First-principles data

* aqueous [Pb(C2H7NO)(H2O)4]²⁺, distorted pentagonal pyramidal, singlet, ligand bound by 1 alcohol OH and 1 amine N, protonated at coordinated alcohol O; ligand, in any protonation state: ethanolamine: B3LYP-D4/C-PCM with no outer waters Pb–N_amine bond distance 2.471 Å, bond length from Pb to the ligand's alcohol OH 2.741 Å, shortest Pb–OH2 bond length 2.632 Å, longest Pb–OH2 bond length 2.721 Å